Calculated properties

rev-vdW-DF2 gives the reaction N2H4* → NH2NH* + H* on Mo(110) precovered with 2.9 (CH3)3CN per nm² (1.75 nm² cell) (remark: this method missed its lab check on clean surfaces' barriers; any barrier to entering the layer is left out) an E_TS relative to the gas-phase reactant of -0.63 eV.

DFT-LDA gives SrO in the rock-salt structure with Be occupying 1 of the 16 Sr sites in the cell (stress-free, space group R3m, pseudocubic axes a ≤ b ≤ c) (remark: the same calculation in r2SCAN+rVV10 missed its lab check) a frequency of the soft mode polarized along a of 218 1/cm, a frequency of the b-polarised soft phonon of 218 1/cm, a soft-mode frequency ω_s in the c direction of 218 1/cm, a relative weight of the soft mode in the phonon part of the permittivity (E ∥ a) of 0.33, a b-axis soft-mode contribution normalized to the b-axis ionic dielectric constant of 0.33 and a fraction of the c-axis ionic permittivity due to the soft mode of 0.33.

r2SCAN ΔSCF on r2SCAN+rVV10 geometries predicts that an Al atom (in CH3AlCl2; bonded to C and 2 Cl, and to 2 Si and 2 Ti of the surface) of reacted AlMeCl2 (inserted into a surface bond) on bare TiSi2 (001) substrate (C54 phase) (coverage 0.64 per nm²) (remark: its lab check passed, but had no case like this; the thin slab distorts; the surface is metastable, as it has a lower form; its calibration, in a metal, may not carry over; other products may be lower) has an Al 2p3/2 BE (vs. E_F, one-point calibration to experiment) of 74.18 eV.

PBEsol ΔSCF on r2SCAN+rVV10 geometries predicts that a C atom (in C2H5; bonded to 3 H and C) of reacted GaEt3 (split into C4H10Ga (on O) and C2H5 (on Zn)) on hydroxylated wurtzite ZnO(0001) (5.6 bridging OH/nm²) (coverage 0.92 per nm²) (remark: its lab check passed, but had no case like this; the slab has an unscreened polarization field; the slab's own field lowers the top's lines by roughly 0.2 eV against the substrate's; other products may be lower) has an E_B(C 1s) (adsorbate-free surface E_vac = 0, calibrated to one experimental line) of 287.63 eV.

ωB97M-V/SMD//B3LYP-D4 predicts that the second intermediate in the aqueous cleavage of the Si-C bond of SiF3-C6H5 (a cluster model of a low-k film, as made or after a plasma) by OH⁻ (3 further explicit waters, etchant at 1 mol/L, associative path; at this point: adduct) has a Si–C(leaving group) Wiberg bond index of 0.67, a q_IAO(central Si) of 1.85 e and a charge of the departing C atom in the intrinsic atomic orbital basis of -0.40 e.

r2SCAN+rVV10 predicts that isolated Cs atom on substrate-free 1T-HfSe2 single layer with a cross-layer Se vacancy pair on nearest-neighbour top and bottom sites (at the transition state for passing through) (remark: the spin state depends on the k-mesh) has a μ_Cs (Hirshfeld) of 0.03 Bohr magnetons and a total spin moment M_tot of 3 Bohr magnetons.

r2SCAN meta-GGA predicts that the (20-25)[1-210] symmetric tilt grain boundary in hcp Ti has a shortest Ti–Ti interatomic distance of 2.68 Å.

r2SCAN-D4//ωB97X-D3(BJ) predicts that the gas-phase reaction Ru(dmbd)(CO)2 + Si(NH2)4 → RuH(NHSi(NH2)3)(dmbd)(CO)2 (second reactant: a molecular model of an amino group; surface modeled: silicon nitride; dmbd: 2,3-dimethylbutadiene) (remark: not checked against measurements; the new group bends back onto the metal, which a surface may not allow) has a molar reaction enthalpy Δ_rH at T = 298 K of -38.8 kJ mol⁻¹.

PBE0-D3(BJ)//ωB97X-D3(BJ) predicts that gaseous NiH(dmamp)⁺ (doublet, cation of: (1-dimethylamino-2-methyl-2-propoxo)hydridonickel) has an electronic energy difference E(quartet) − E(doublet) of 0.32 eV.

ωB97M-V/C-PCM//B3LYP-D4 predicts that Si–N scission by HF2⁻(aq) at SiF2-NH in cyclo-SiF2NH(SiH2NH) (Si3N4 cluster model) (3 further explicit waters, etchant at 1 mol/L, associative path) (remark: this method missed its lab check; rough, as its top isn't a saddle; ωB97M-V's Si-N barriers are far below those from measured etch rates) has a Gibbs free energy of activation ΔG‡ at 25 °C for the greatest climb from the reactants or any previously reached minimum of 31.7 kJ mol⁻¹ and a log10 of the per-bond transition state theory rate in s⁻¹ at 25 °C in 1 M etchant of 7.2.

r2SCAN meta-GGA gives a nickel dopant on a gallium site in GaP (net spin 2 μB at charge -1 and 1 μB at charge -2) (remark: from an extrapolated curve; such barriers missed their lab check, and real ones can be far lower) a classical electron capture barrier at charge -1 from the configuration coordinate diagram of 0.27 eV and a ΔE_b for hole capture, q = -2 (classical, from potential energy curves along the configuration coordinate) of 2.14 eV.

optB86b-vdW on r2SCAN geometries predicts that a palladium interstitial in NTa in P-6m2 (remark: not checked against measurements; it pushes an atom of N off its site) has an E_sol(Pd) vs. bulk Pd of 11.77 eV.

DFT-LDA gives rutile TiO2 with 1 Ti replaced by Mg and 2 by Sb in a supercell of 16 formula units (lowest arrangement found, stress-free, space group Fmm2, the ideal rutile cell's axes a ≤ b) (remark: not checked against measurements; the rutile cell can't hold a distortion that may lower it; functionals disagree on whether it's polar; undoped rutile TiO2 comes out much too soft; includes local shifts around the defects) an average polar displacement of Ti along a of 0.000 Å, a site-averaged Ti polar displacement δ_b of 0.000 Å, an average Ti polar off-centering along c of 0.003 Å and an ionic dipole moment per unit volume from formal charges of 0.5 μC/cm².

r2SCAN with half a core hole predicts that an O atom (neighbours Ga at 1.80 Å (which has 4 O), In at 2.03 Å (5 O)) in In-Ga-Zn oxide (amorphous, 1:4:1 metal atomic ratio) (defect-free, quenched sample 2, 1 eV broadening, energy scale calibrated to ZnO's measured peak) (remark: not checked against measurements; a learned potential made the glass) has an O K-edge absorption cross section at the 1st of 3 peaks of 1.03 Mb, an O K-edge XANES peak height (absolute cross section, 2nd of 3 peaks) of 0.88 Mb and a σ_peak (O K-edge XAS, peak 3 of 3) of 0.74 Mb.

PBEsol ΔSCF on r2SCAN+rVV10 geometries gives a Si atom (bonded to 3 C and Cl) of intact adsorbed SiMe3Cl on bare Si0.5Ge0.5(100), with buckled dimers (p(2×2)) (coverage 0.82 per nm²) (remark: its lab check passed, but had no case like this; one random arrangement of the alloy; at best metastable, as a reacted form is lower) an E_B(Si 2p3/2) (adsorbate-free surface E_vac = 0, calibrated to one experimental line) of 106.63 eV and a binding energy offset of the silicon 2p3/2 photoemission peak from the substrate's own peak of 2.34 eV.

HSE06 on r2SCAN geometries predicts that an In atom (bonded to 5 O; 2.63 Å from the defect) at an O vacancy (charge +2; the missing O was bonded to 2 In and 1 Ga; nearest metals Ga at 2.0 Å, In at 2.2 Å, In at 2.6 Å, In at 3.0 Å and Ga at 3.4 Å) in amorphous oxide of In and Ga in the atomic ratio 2:1 (remark: such values missed their lab check, which had only other elements; a learned potential made the glass; the sign means little, as η is near 1) has an indium-115 quadrupolar coupling C_Q of -393 MHz.

r2SCAN meta-GGA predicts that an O atom (bonded to 3 In; 2.39 Å from the defect) at interstitial H (charge -1; as H on metal; nearest metals Zn at 1.7 Å, In at 1.9 Å, In at 2.3 Å, In at 3.1 Å and In at 3.4 Å) in amorphous oxide of In and Zn in the atomic ratio 5:1 (remark: not checked against measurements; a learned potential made the glass; usually not the lowest form at this charge; without the cell's charged background, about 0.2 eV higher per unit of positive charge; with the core hole its sign may differ) has an initial-state chemical shift of the O 1s binding energy from its mean in the defect-free film of -0.01 eV and an initial-state chemical shift of the O 1s XPS binding energy from the same atom's defect-free value of -0.22 eV.

RPBE//rev-vdW-DF2 predicts that Al(N(CH3)2)(dmap) adsorbed on Al/Cu-terminated η2-CuAl(001) (axes b < c < a) (dmap: 1-dimethylamino-2-propoxide) (remark: the same calculation in rev-vdW-DF2 missed its lab check) has a reaction energy of formation from solid aluminum and the gases CH4, H2O, NH3 and H2 of 5.98 eV.

HSE06 hybrid DFT predicts that the gallium–oxygen complex (Ga_{Si}–O_{C}) in 4H-CSi in P6_3mc (4H polytype, charge 0, spin 1/2, on the hexagonal site of Si and the quasi-cubic site of C, about C1 symmetry, nucleus: C with 4 Si at 1.88 to 1.89 Å, 4.58 Å from the atom with the most spin) has a ¹³C isotropic hyperfine parameter a_iso of 29.9 MHz, a dipolar part of the ¹³C hyperfine interaction, (A∥ − A_iso)/2 of 1.28 MHz, a net unpaired spin inside the atomic Voronoi polyhedron of 0.017 electrons, a spin-up minus spin-down s occupation in the atom's PAW sphere of 0.004 electrons and a spin-up minus spin-down p occupation in the atom's PAW sphere of 0.007 electrons.

LAK on r2SCAN geometries predicts that an O atom (neighbours Ga at 1.82 Å (which has 3 O), Zn at 1.97 Å (5 O), Zn at 2.04 Å (4 O); 2.98 Å from the defect) at an O vacancy holding one H (charge 0; as H on metal; the missing O was bonded to 1 Ga and 2 Zn; nearest metals Zn at 1.2 Å, Ga at 1.7 Å, Zn at 2.5 Å, Zn at 3.3 Å and Ga at 3.4 Å) in amorphous Ga-Zn oxide (Ga:Zn = 1:2) (remark: a learned potential made the glass; it may ionize in a larger cell; this form is never the stable one in HSE06) has a s-like net spin within the atom's PAW radius of 0.006 electrons and an on-site p spin magnetisation within the PAW radius of 0.062 electrons.

HSE06 hybrid DFT gives the boron–sodium complex (B_{Mg}–Na_{Mg}) in MgO (charge +1, spin 1/2, about C1 symmetry, nucleus: O with 5 Mg at 2.02 to 2.06 Å, 3.14 Å from the atom with the most spin) a smallest-magnitude principal value of the ¹⁷O hyperfine tensor of 1.11 MHz, an intermediate-magnitude principal value of the ¹⁷O hyperfine tensor of 1.15 MHz, a largest-magnitude principal value of the ¹⁷O hyperfine tensor of -10.1 MHz and a core-polarisation term of the isotropic ¹⁷O HFCC of 2.98 MHz.

PBEsol on HSE06 geometries predicts that Li on Ga's site next to a vacancy of O in beta-Ga2O3 in C2/m (charge +2, spin 1, on the Ga site with 4 O at a mean 1.84 Å and the O site with 3 Ga at a mean 1.91 Å, about Cs symmetry, nucleus: Ga with 4 O at 1.83 to 1.89 Å, 1.89 Å from the atom with the most spin, mean of 2 alike) has a ⁶⁹Ga quadrupole coupling constant of 19.3 MHz and a net unpaired spin inside the atomic Voronoi polyhedron of -0.004 electrons.

r2SCAN+rVV10 gives the reaction Mg-O + H2 → Mg-H + H-O of one molecule with one Mg-O bond in MgSiO3 in non-crystalline form (at one 1.91 Å bond picked for a low transition state, with the attacked Mg bonded to 5 O, and the leaving O to 1 Si and 2 Mg at angles of 88° and 170° to the bond, at the transition state) (remark: a learned potential made the glass; other bonds change too; the attacked bond doesn't fully break) a separation between the Mg under attack and the departing O of 2.22 Å, a distance from the molecule-derived attacking H to the attacked Mg site of 1.83 Å, a r(attacking H···transferred H) of 1.86 Å and a distance d(O–H) between the leaving and transferred atoms of 0.99 Å.

r2SCAN+rVV10 gives one S atom on free-standing graphene with a trivacancy (at the transition state for passing through) (remark: bonds of the sheet break open; the top is a crossing of two spin states, not a saddle) a distance to the membrane center plane of 0.32 Å, an atoms-in-molecules (Bader) charge of the sulfur atom of 0.41 e, a magnetic moment of S inside the projector-augmented-wave sphere of 0.13 Bohr magnetons, a minimum guest-to-sheet sulfur–carbon distance r_min of 1.72 Å, a largest shift in position of a sheet atom of 0.46 Å and a sheet deformation energy of 1.32 eV.

rev-vdW-DF2 predicts that the formation of HN(CH3)2* and Al* from Al(N(CH3)2)* and H* on the Al/Ru-terminated (110) surface of RuAl (remark: the saddle is only one stage's, and another may be higher; DFT didn't follow the whole path) has a TS Al···N distance (bond cleavage) of 1.97 Å, a N–H distance in the transition state, forming bond of 1.51 Å, a magnitude of the imaginary vibrational wavenumber at the saddle point, slab kept rigid of 1296 1/cm, a q_Bader(ads) at the TS of 0.88 e and an E_ZPE(TS) − E_ZPE(IS) of -0.05 eV.

LAK on r2SCAN geometries gives GaSb (F-43m) with Sn on 3.12% of the Ga sites (5.5×10²⁰ cm⁻³) (periodic array of neutral dopants, at the undoped r2SCAN+rVV10 lattice, no spin-orbit coupling) (remark: the same calculation in HSE06 missed its lab check; the sampled k-points may miss some valleys) an increase in the absorption threshold energy on adding the same number of electrons to the undoped host in jellium of 0.494 eV, an electron optical effective mass (undoped host, same electron concentration, jellium background) of 0.178 m0 and an unscreened ħω_p (undoped host, same electron count, jellium background) of 2.06 eV.

HSE06 on r2SCAN geometries predicts that a Ga atom (bonded to 4 O; 2.33 Å from the defect) at interstitial H (charge +1; as a hydroxyl; nearest metals Ga at 2.3 Å, Zn at 2.3 Å, Ga at 2.7 Å, Ga at 3.0 Å and Ga at 3.6 Å) in amorphous oxide of Ga and Zn in the atomic ratio 5:1 (remark: such values missed their lab check; a learned potential made the glass) has a ⁷¹Ga C_Q of 12.2 MHz.

r2SCAN on HSE06 geometries gives the phosphorus–titanium complex (P_{Si}–Ti_{Hf}) in zircon-type HfO4Si (charge -2, spin 1/2, about C1 symmetry) an integrated spin density summed over all Hf sites of 0.01 electrons, an integrated spin density summed over all O sites of 0.06 electrons, an integrated spin density summed over all P sites of 0.00 electrons, an integrated spin density summed over all Si sites of 0.00 electrons and an integrated spin density summed over all Ti sites of 0.92 electrons.

binary-encounter-Bethe (BEB) theory on G0W0 levels//ωB97X-D3(BJ) gives gaseous PCl5 (name: phosphorus pentachloride) (remark: not checked against measurements) a total ionization cross section at an incident electron energy of 12 eV of 0.246 Å², a total ionization cross section at an incident electron energy of 15 eV of 2.60 Å², a total ionization cross section at an incident electron energy of 20 eV of 7.38 Å², a total ionization cross section at an incident electron energy of 30 eV of 13.9 Å², a total ionization cross section at an incident electron energy of 50 eV of 19.1 Å² and a total ionization cross section at an incident electron energy of 70 eV of 19.9 Å².

r2SCAN molecular dynamics predicts that the recoil ejection of F from the surface of clean Al(110) + 26.7 F/nm² (kick along the outward normal to the F atom, which has 2 F-Al bonds to the surface and is outermost, 0.90 nm² cell at 0 K, one trajectory after a recoil of 9.202 eV) has a ΔE_pot at 5.72 fs of 1.38 eV, a ΔE_pot at 12.21 fs of 3.51 eV, a ΔE_pot at 18.61 fs of 4.90 eV, a ΔE_pot at 27.78 fs of 6.10 eV, a ΔE_pot at 38.74 fs of 6.84 eV and a ΔE_pot at 49.13 fs of 7.18 eV.

r2SCAN+rVV10 predicts that Si2H6 adsorbed on monolayer WS2 (freestanding) (coverage 0.72 per nm², intact) (remark: some Bader basins are ill defined) has an adsorbate charge state from Bader charge analysis (net charge, electron gain negative) of 0.00 e.

HSE06 on r2SCAN geometries gives an O atom (bonded to 4 Zn at 1.92 to 2.04 Å) in amorphous oxide of In and Zn in the atomic ratio 1:3 (defect-free, quenched sample 6) (remark: such values missed their lab check; a learned potential made the glass) a C_Q (e²qQ/h) of ¹⁷O of -1.53 MHz.